Sc4AuZnGa2 (R-3m); r2SCAN meta-GGA; a 4.742 Å; c-axis length 23.26 Å
W2CoPt (I4/mmm), (100) surface plane, 3.8 Å thick film; BLYP; vacuum work function 4.32 eV